monoclinic PdSr$_2$ (space group C2/m) by r2SCAN+rVV10 => 4d orbital population per Pd atom (occupied states) 9.7, Pd 4d-band center vs. E$_F$ (occupied states) -2.77 eV
cubic CuAg$_3$Se$_2$ (space group I4$_1$32) by DFT-r2SCAN => 4d orbital population per Ag atom (occupied states) 9.9, band center ε_4d − E$_{VBM}$ of occupied Ag states -4.11 eV, 3d orbital population per Cu atom (occupied states) 9.7, band center ε_3d − E$_{VBM}$ of occupied Cu states -2.31 eV, 4p orbital population per Se atom (occupied states) 4.9, band center ε_4p − E$_{VBM}$ of occupied Se states -3.31 eV
Sr2Ag3AuSb4 (space group P-4m2) by r2SCAN+rVV10 => 5p orbital population per Sb atom (occupied states) 4.0, Sb 5p-band center vs. E$_F$ (occupied states) -3.10 eV
tetragonal AlZn$_4$Au$_3$Y$_2$ (space group P$\bar{4}$m2) by DFT-r2SCAN => 4d orbital population per Y atom (occupied states) 2.3, Y 4d-band center vs. E$_F$ (occupied states) -2.42 eV, 5d orbital population per Au atom (occupied states) 9.7, Au 5d-band center vs. E$_F$ (occupied states) -5.21 eV, 3d orbital population per Zn atom (occupied states) 10, Zn 3d-band center vs. E$_F$ (occupied states) -7.59 eV
tetragonal Fe$_3$ZrHf$_2$ (space group P4/mmm) by DFT-r2SCAN => 5d orbital population per Hf atom (occupied states) 3.1, Hf 5d-band center vs. E$_F$ (occupied states) -2.25 eV, 4d orbital population per Zr atom (occupied states) 3.2, Zr 4d-band center vs. E$_F$ (occupied states) -2.17 eV, 3d orbital population per Fe atom (occupied states) 6.9, Fe 3d-band center vs. E$_F$ (occupied states) -1.51 eV
tetragonal GaIn$_2$Zn (space group P4/mmm) by DFT-r2SCAN => 3d orbital population per Zn atom (occupied states) 10, Zn 3d-band center vs. E$_F$ (occupied states) -7.69 eV, 5s orbital population per In atom (occupied states) 1.3, In 5s-band center vs. E$_F$ (occupied states) -5.01 eV, 5p orbital population per In atom (occupied states) 2.1, In 5p-band center vs. E$_F$ (occupied states) -3.93 eV
orthorhombic Ti$_2$GeSi$_3$ (space group C222$_1$) by DFT-r2SCAN => 3d orbital population per Ti atom (occupied states) 3.1, Ti 3d-band center vs. E$_F$ (occupied states) -1.86 eV, 4s orbital population per Ge atom (occupied states) 1.4, Ge 4s-band center vs. E$_F$ (occupied states) -8.68 eV, 4p orbital population per Ge atom (occupied states) 2.8, Ge 4p-band center vs. E$_F$ (occupied states) -4.02 eV
LaIrZn11 (space group C2/m) by DFT-r2SCAN => 5d orbital population per La atom (occupied states) 3.3, La 5d-band center vs. E$_F$ (occupied states) -2.29 eV, 4f orbital population per La atom (occupied states) 0.2, La 4f-band center vs. E$_F$ (occupied states) -1.91 eV, 5d orbital population per Ir atom (occupied states) 8.5, Ir 5d-band center vs. E$_F$ (occupied states) -2.82 eV
triclinic C$_{13}$H$_{13}$ClN$_2$O (space group P$\bar{1}$) by r2SCAN+rVV10 => 2p orbital population per N atom (occupied states) 3.8, band center ε_2p − E$_{VBM}$ of occupied N states -6.29 eV, 3p orbital population per Cl atom (occupied states) 5.7, band center ε_3p − E$_{VBM}$ of occupied Cl states -1.50 eV
rhombohedral zirconium(IV) telluride (space group R$\bar{3}$m) by r2SCAN+rVV10 => 4d orbital population per Zr atom (occupied states) 2.8, 5s orbital population per Te atom (occupied states) 1.8, Te 5s-band center vs. E$_F$ (occupied states) -11.04 eV, 5p orbital population per Te atom (occupied states) 4.4, Te 5p-band center vs. E$_F$ (occupied states) -2.61 eV
tetragonal Ru$_4$InSr$_{10}$O$_{20}$ (space group I4/m) by DFT-r2SCAN => 5s orbital population per In atom (occupied states) 0.5, In 5s-band center vs. E$_F$ (occupied states) -7.23 eV, 5p orbital population per In atom (occupied states) 0.7, In 5p-band center vs. E$_F$ (occupied states) -5.10 eV, 4d orbital population per Ru atom (occupied states) 5.8, Ru 4d-band center vs. E$_F$ (occupied states) -4.39 eV
HfTaMn2Ir2Al2 (space group P-4m2) by DFT-r2SCAN => 5d orbital population per Hf atom (occupied states) 3.2, Hf 5d-band center vs. E$_F$ (occupied states) -3.30 eV, 5d orbital population per Ta atom (occupied states) 4.1, Ta 5d-band center vs. E$_F$ (occupied states) -3.34 eV, 3d orbital population per Mn atom (occupied states) 5.7, Mn 3d-band center vs. E$_F$ (occupied states) -2.79 eV
triclinic TcKCl$_5$ (space group P$\bar{1}$) by r2SCAN+rVV10 => 3p orbital population per K atom (occupied states) 6.0, band center ε_3p − E$_{VBM}$ of occupied K states -12.17 eV, 4d orbital population per Tc atom (occupied states) 5.1, band center ε_4d − E$_{VBM}$ of occupied Tc states -3.07 eV, 3p orbital population per Cl atom (occupied states) 5.4, band center ε_3p − E$_{VBM}$ of occupied Cl states -2.43 eV
rhombohedral Pt$_6$Sr$_2$SiAs (space group R$\bar{3}$m) by DFT-r2SCAN => 5d orbital population per Pt atom (occupied states) 9.1, Pt 5d-band center vs. E$_F$ (occupied states) -3.33 eV, 3p orbital population per Si atom (occupied states) 2.9, Si 3p-band center vs. E$_F$ (occupied states) -4.54 eV, 4s orbital population per As atom (occupied states) 1.5, As 4s-band center vs. E$_F$ (occupied states) -13.02 eV
rhombohedral GaPdSrBa (space group R3m) by r2SCAN+rVV10 => 4p orbital population per Ga atom (occupied states) 2.7, Ga 4p-band center vs. E$_F$ (occupied states) -1.86 eV
tetragonal In$_{11}$PtLa$_3$ (space group P4/mmm) by DFT-r2SCAN => 5d orbital population per La atom (occupied states) 2.5, La 5d-band center vs. E$_F$ (occupied states) -2.24 eV, 4f orbital population per La atom (occupied states) 0.1, La 4f-band center vs. E$_F$ (occupied states) -1.19 eV, 5d orbital population per Pt atom (occupied states) 9.0, Pt 5d-band center vs. E$_F$ (occupied states) -3.73 eV
InNb3Te3 (space group P21/m) by r2SCAN+rVV10 => 5s orbital population per In atom (occupied states) 1.7, In 5s-band center vs. E$_F$ (occupied states) -4.19 eV, 5p orbital population per In atom (occupied states) 1.4, 4d orbital population per Nb atom (occupied states) 4.3, Nb 4d-band center vs. E$_F$ (occupied states) -2.13 eV, 5s orbital population per Te atom (occupied states) 1.7
triclinic C$_7$H$_{10}$I$_2$N$_2$OSe (space group P$\bar{1}$) by r2SCAN+rVV10 => 2p orbital population per C atom (occupied states) 2.6, band center ε_2p − E$_{VBM}$ of occupied C states -5.26 eV, 1s orbital population per H atom (occupied states) 0.7, band center ε_1s − E$_{VBM}$ of occupied H states -5.59 eV, 2p orbital population per O atom (occupied states) 4.6, band center ε_2p − E$_{VBM}$ of occupied O states -3.72 eV
tetragonal YGdLi$_2$F$_8$ (space group I$\bar{4}$) by DFT-r2SCAN => 2p orbital population per F atom (occupied states) 5.6, band center ε_2p − E$_{VBM}$ of occupied F states -1.52 eV
orthorhombic SnSc$_2$ (space group Pnma) by DFT-r2SCAN => 3d orbital population per Sc atom (occupied states) 1.9, Sc 3d-band center vs. E$_F$ (occupied states) -1.44 eV, 5s orbital population per Sn atom (occupied states) 1.4, Sn 5s-band center vs. E$_F$ (occupied states) -7.88 eV, 5p orbital population per Sn atom (occupied states) 3.4, Sn 5p-band center vs. E$_F$ (occupied states) -2.60 eV
tetragonal Sc$_2$SrRa$_2$O$_6$ (space group I4/mmm) by DFT-r2SCAN => 3d orbital population per Sc atom (occupied states) 1.3, band center ε_3d − E$_{VBM}$ of occupied Sc states -2.18 eV, 2p orbital population per O atom (occupied states) 5.2, band center ε_2p − E$_{VBM}$ of occupied O states -1.71 eV
rhombohedral EuMnC$_2$O$_6$ (space group R$\bar{3}$) by r2SCAN+U => 5d orbital population per Eu atom (occupied states) 0.7, band center ε_5d − E$_{VBM}$ of occupied Eu states -7.53 eV, 4f orbital population per Eu atom (occupied states) 7.0, band center ε_4f − E$_{VBM}$ of occupied Eu states -0.07 eV, 3d orbital population per Mn atom (occupied states) 5.1, band center ε_3d − E$_{VBM}$ of occupied Mn states -5.23 eV
orthorhombic GaCu$_6$Si (space group Pmm2) by DFT-r2SCAN => 3d orbital population per Cu atom (occupied states) 9.7, Cu 3d-band center vs. E$_F$ (occupied states) -3.52 eV, 4s orbital population per Ga atom (occupied states) 1.3, Ga 4s-band center vs. E$_F$ (occupied states) -7.40 eV, 4p orbital population per Ga atom (occupied states) 2.9, Ga 4p-band center vs. E$_F$ (occupied states) -4.05 eV
monoclinic Rh$_3$S$_8$ (space group P2$_1$/c) by DFT-r2SCAN => 4d orbital population per Rh atom (occupied states) 7.9, Rh 4d-band center vs. E$_F$ (occupied states) -3.83 eV, 3p orbital population per S atom (occupied states) 4.2, S 3p-band center vs. E$_F$ (occupied states) -5.29 eV
MgTe3O8 (space group C2/c) by DFT-r2SCAN => 5s orbital population per Te atom (occupied states) 1.2, band center ε_5s − E$_{VBM}$ of occupied Te states -8.92 eV, 5p orbital population per Te atom (occupied states) 1.6, band center ε_5p − E$_{VBM}$ of occupied Te states -5.20 eV, 2p orbital population per O atom (occupied states) 5.1, band center ε_2p − E$_{VBM}$ of occupied O states -3.18 eV
orthorhombic Zn$_8$Co$_3$Sc$_3$ (space group Immm) by DFT-r2SCAN => 3d orbital population per Sc atom (occupied states) 2.2, Sc 3d-band center vs. E$_F$ (occupied states) -1.86 eV, 3d orbital population per Co atom (occupied states) 7.9, Co 3d-band center vs. E$_F$ (occupied states) -2.44 eV, 3d orbital population per Zn atom (occupied states) 10, Zn 3d-band center vs. E$_F$ (occupied states) -7.52 eV
NaGd(SO4)2 (space group P21/m) by DFT-r2SCAN => 2p orbital population per O atom (occupied states) 4.9, band center ε_2p − E$_{VBM}$ of occupied O states -2.92 eV
monoclinic GaZn$_2$Ag$_6$ (space group C2/c) by DFT-r2SCAN => 4p orbital population per Ga atom (occupied states) 2.7, Ga 4p-band center vs. E$_F$ (occupied states) -3.44 eV
orthorhombic Ga$_2$InCu (space group Cmcm) by DFT-r2SCAN => 4s orbital population per Ga atom (occupied states) 1.2, Ga 4s-band center vs. E$_F$ (occupied states) -5.96 eV, 4p orbital population per Ga atom (occupied states) 2.1, Ga 4p-band center vs. E$_F$ (occupied states) -3.99 eV
tetragonal NpGa$_2$Cl$_6$ (space group P4$_2$/mnm) by r2SCAN+U => 4s orbital population per Ga atom (occupied states) 1.9, band center ε_4s − E$_{VBM}$ of occupied Ga states -2.81 eV, 4p orbital population per Ga atom (occupied states) 0.8, 6d orbital population per Np atom (occupied states) 2.1, 5f orbital population per Np atom (occupied states) 3.8, band center ε_5f − E$_{VBM}$ of occupied Np states -1.87 eV
tetragonal CuPO$_4$ (space group I$\bar{4}$) by DFT-r2SCAN => 3d orbital population per Cu atom (occupied states) 9.0, band center ε_3d − E$_{VBM}$ of occupied Cu states -2.86 eV, 3p orbital population per P atom (occupied states) 1.0, band center ε_3p − E$_{VBM}$ of occupied P states -5.40 eV, 2p orbital population per O atom (occupied states) 5.0, band center ε_2p − E$_{VBM}$ of occupied O states -3.27 eV
orthorhombic Ba$_6$Si$_2$Sb (space group Immm) by DFT-r2SCAN => 5p orbital population per Ba atom (occupied states) 6.0, Ba 5p-band center vs. E$_F$ (occupied states) -14.43 eV, 3p orbital population per Si atom (occupied states) 4.0, Si 3p-band center vs. E$_F$ (occupied states) -1.50 eV, 5s orbital population per Sb atom (occupied states) 1.8, Sb 5s-band center vs. E$_F$ (occupied states) -8.90 eV